Simulation summary

With HSE06 hybrid DFT, we obtain for Ca on Ga's site in luzonite Ga3AlAs4 in P-43m (an ordered alloy) a r_min(Ca–As), charge state q = 0 of 2.76 Å, a Δr(Ca) from the lattice site, q = 0 of 0.39 Å, a r_min(Ca–As), charge state q = -1 of 2.72 Å and a Δr(Ca) from the lattice site, q = -1 of 0.05 Å.
Calculations on Ca at the Al position (CaAl) in cubic Al8SbAs7 in F-43m, #216 (ordered alloy, 16e site, 4 As neighbours at a mean 2.48 Å) with HSE06 hybrid DFT yield a r_min(Ca–As), charge state q = 0 of 2.78 Å, a Δr(Ca) from the lattice site, q = 0 of 0.20 Å, a r_min(Ca–As), charge state q = -1 of 2.75 Å and a Δr(Ca) from the lattice site, q = -1 of 0.03 Å.